{"compound": "antipolar orthorhombic (Pbca) Hf0.5Zr0.5O2 with Si on 6.25% of the cation sites", "system": "clamped to the polar phase's (001) plane at +2% biaxial strain, in its own lowest orientation, one quasi-random Hf15Zr15Si2O64 cell", "method": "r2SCAN+rVV10", "effective coordination number of O": 3.1, "average first-shell bond length of O [Å]": 2.089}
{"compound": "gas-phase reaction HN(CH3)2 + SiH(NH2)3 → H2 + Si(NH2)3(N(CH3)2)", "system": "second reactant: a molecular model of a hydride on nitride; surface modeled: silicon nitride", "method": "PW6B95-D3(BJ)//ωB97X-D3(BJ)", "remark": "not checked against measurements", "enthalpy barrier at 298 K with respect to the free reactants on the singlet potential energy surface [kJ mol⁻¹]": 108.6}